{"formula": "Ni2B", "sg": "I4/mcm", "xc": "OFR2", "DOS near E_F (about ±0.2 eV) [states/eV per atom]": 0.605}